Calculated properties

Calculations on a neutral Hf-on-Nb antisite in monoclinic LaHfNbN<sub>3</sub> in P2<sub>1</sub>/m (supercell size: 24 atoms) with r2SCAN+SOC yield a N(E) within ~0.4 eV of E<sub>F</sub> of 0.299 states/eV per atom.
Calculations on tetragonal Hf<sub>2</sub>AlGe<sub>4</sub> in P-4m2 with DFT-PBEsol yield a N(E) within ~0.4 eV of E<sub>F</sub> of 0.257 states/eV per atom.